Simulation summary

With r2SCAN+rVV10, we obtain for a pseudomorphic Ir film on Nb(110) a lower principal misfit strain (positive if stretched) (against its own fcc (111)) of -0.8 %, a higher principal misfit strain (positive if stretched) (against its own fcc (111)) of 21.5 % and a misfit strain εm, bcc (110) reference at equal volume per atom (tensile positive) of 8.2 %.
With r2SCAN+rVV10, we obtain for a pseudomorphic W film on Ag(111) a minimum principal in-plane strain of the film relative to its bulk bcc (110) plane (tension positive) of -8.8 %, an algebraically larger principal epitaxial strain, with the film's own bcc (110) as the unstrained reference (tensile positive) of 11.7 % and an εxx = εyy relative to fcc (111) at equal atomic volume (positive = tension) of 2.4 %.
Calculations on pseudomorphic V on single-layer WS2 with r2SCAN+rVV10 yield a minimum principal in-plane strain of the film relative to its bulk bcc (110) plane (tension positive) of 6.6 %, an algebraically larger principal epitaxial strain, with the film's own bcc (110) as the unstrained reference (tensile positive) of 30.5 % and an εxx = εyy relative to fcc (111) at equal atomic volume (positive = tension) of 19.6 %.
Calculations on pseudomorphic Rh on Fe(110) with r2SCAN+rVV10 yield a lower principal misfit strain (positive if stretched) (against its own fcc (111)) of -13.0 %, a higher principal misfit strain (positive if stretched) (against its own fcc (111)) of 6.6 % and a misfit strain εm, bcc (110) reference at equal volume per atom (tensile positive) of -5.1 %.